{"formula": "surface-hydroxylated (0001) α-Al2O3 (areal density of bridging OH = 15.3 nm⁻²)", "case": "C atom (in a molecule with no bond to the surface; bonded to H and 2 C; one of 5 alike) of intact adsorbed benzaldehyde, surface coverage 0.73 nm⁻²", "xc": "r²SCAN ΔSCF on r²SCAN+rVV10 geometries", "remark": "not checked against measurements", "initial-state part of the C 1s shift (relative to C bonded to H and 2 C in gaseous benzaldehyde, a mean over 5 such atoms) [eV]": -0.17}
{"formula": "Cu(hfac)(vtms) adsorbed on Al-terminated θ-CuAl2(001) precovered with 1.6 hfac per nm²", "case": "1.83 nm² cell, hfac: hexafluoroacetylacetonate, vtms: vinyltrimethylsilane, SiC5H12", "xc": "optB88-vdW//rev-vdW-DF2", "remark": "the same calculation in rev-vdW-DF2 missed its lab check on clean surfaces; the surface itself rearranges; the layer rearranges into a higher form than its reference, and a lower one may exist", "binding energy to the surface (negative if bound) [eV]": -2.99}
{"formula": "Ge(111), with one H on each top Ge atom", "case": "etch step (*Ge)GeH2Cl + HCl(g) → *GeH + GeH2Cl2(g) (HCl breaking the last Ge-Ge back bond), 1.25 nm² cell", "xc": "transition-state theory on rev-vdW-DF2//r²SCAN+rVV10", "remark": "r2SCAN+rVV10 missed its lab check on barriers", "log10(r/s⁻¹) for barrier crossing per vacant site from the gas at 1 Torr and 25 °C": -19.4, "log10(r/s⁻¹) for barrier crossing per vacant site from the gas at 1 Torr and 250 °C": -9.7, "log10(r/s⁻¹) for barrier crossing per vacant site from the gas at 1 Torr and 600 °C": -4.4, "log10(k/s⁻¹) for barrier crossing from the adsorbed state at 25 °C": -13.7, "log10(k/s⁻¹) for barrier crossing from the adsorbed state at 250 °C": -2.5}
{"formula": "a-InGaZnO (In:Ga:Zn = 2:1:3)", "case": "O atom (bonded to 2 Ga and 1 Zn; 3.14 Å from the defect) at an O vacancy (charge 0; the missing O was bonded to 3 In; nearest metals In at 1.9 Å, In at 2.0 Å, In at 2.6 Å, Ga at 2.7 Å and Ga at 3.2 Å)", "xc": "HSE06 on r²SCAN geometries", "remark": "such values missed their lab check; a learned potential made the glass", "¹⁷O quadrupole coupling C_Q (eQV_zz/h) [MHz]": 4.90}
{"formula": "bare Mo(110)", "case": "band of the Mo-C stretch of C bonded to three Mo and O (one mode per cell) at the reacting site after the step W(CO)6 → W(CO)5* + CO*, 1.1 nm² cell", "xc": "r²SCAN+rVV10", "remark": "such values missed their lab check in r2SCAN+rVV10; the product may have lower forms", "harmonic vibrational frequency [1/cm]": 406}
{"formula": "galena (lead sulphide)", "sg": "Fm-3m", "case": "Cd at the Pb position", "xc": "DD-RSH-CAM", "remark": "this method missed its lab check", "sole stable charge state [e]": 0.00}
{"formula": "am-Ta2O5 with a surface OH concentration of 4.7 per nm²", "case": "O atom (bonded to H and C; donating an H bond to O) of intact adsorbed acetic acid, surface coverage 0.79 nm⁻²", "xc": "r²SCAN on r²SCAN+rVV10 geometries", "remark": "one small patch, and a learned potential made the glass; the surface is metastable, as it has a lower form; at best metastable, as a reacted form is lower", "O Bader charge (ground state) [e]": -1.21, "final-state Bader charge of O, including the core-hole charge [e]": -0.84, "increase in the adsorbate's Bader electron population with the core hole (an overestimate of the charge transfer)": 0.16}
{"formula": "H transfer to the surface, SiH3OC(CH3)(CHC(CH3)(O))* → SiH2OC(CH3)(CHC(CH3)(O))* + H*, on Ir(100)", "xc": "optB88-vdW//rev-vdW-DF2", "remark": "the same calculation in rev-vdW-DF2 missed its lab check; it probably has a faster way to split; the saddle is mainly another motion than the bond's breaking", "transition-state energy relative to the gas-phase reactant [eV]": -1.94}
{"formula": "Ni2Al3", "sg": "P-3m1", "case": "Ta migration by the vacancy mechanism, on Al's site, paired with a vacancy of Al", "xc": "PBEsol on r²SCAN geometries", "remark": "not checked against measurements; activation energies built on it missed their lab check", "barrier to migration parallel to the (001) plane [eV]": 0.87, "upper bound on the 3D migration barrier [eV]": 1.04, "E_saddle,max (solute hops) − E_min (solute–vacancy pair) [eV]": 0.87}
{"formula": "HO2⁻ attack on the Ti-N bond of Ti(OH)3-NH2 in water, with the O-O bond of HO2⁻ kept intact (cluster model of an oxidised Ti nitride surface)", "case": "3 additional explicit water molecules, 1 M etchant, alternative to the lowest pathway found, incoming group binds to the metal first", "xc": "PBE0-D3(BJ)/SMD//B3LYP-D4", "remark": "this method missed its lab check; the metal has fewer neighbors than in many solids, so may react far more easily than its film; the metal may hold too few waters; ωB97M-V's barriers on metals are below measured ones", "Gibbs free energy barrier at 25 °C (largest rise from the reactants or any preceding minimum) [kJ/mol]": 27.8}
{"formula": "OH/H-terminated Si(100)-(2×1) (one of each per dimer, all OH on the same side of the dimer row)", "case": "N atom (in C12H31MoN4; bonded to C and Mo; one of 2 alike) of reacted Mo(NtBu)2(NMe2)2 (turned into C12H31MoN4 (with H from the slab, on O)), surface coverage 0.42 nm⁻²", "xc": "r²SCAN+rVV10", "remark": "the surface is metastable, as it has a lower form; other products may be lower", "N-C bond distance [Å]": 1.44, "N-Mo bond distance [Å]": 1.75, "z coordinate relative to the highest non-hydrogen atom of the slab without adsorbate [Å]": 3.3}
{"formula": "amorphous Si3N4 substrate covered with NH2 at 4.3 per nm² and NH at 4.3 per nm²", "case": "etch step (*N)2(*NH)Si(NH2) + HF(g) + NH3(g) → (*N)(*NH)SiF(NH2) + *NH + NH3(g) (HF breaking the Si-N back bond (to *N), with NH3 as the proton's relay), Si site, reactant r(Si-N) = 1.71, 1.71, 1.81, 1.85 Å, rupture of the 1.81 Å bond, A_cell = 1.16 nm²", "xc": "transition-state theory on RPBE//r²SCAN+rVV10", "remark": "r2SCAN+rVV10 missed its lab check on barriers; a lower path may exist; a proton is already shared or passed in the adsorbed state; its edge-sharing tetrahedra may be unusually reactive; one patch of a glass that a learned potential made; one site of one small amorphous model; the surface is metastable, as it has a lower form", "log10(k/s⁻¹) for barrier crossing from the adsorbed state at 25 °C": -24.8, "log10(k/s⁻¹) for barrier crossing from the adsorbed state at 250 °C": -8.3, "log10(k/s⁻¹) for barrier crossing from the adsorbed state at 600 °C": 0.6}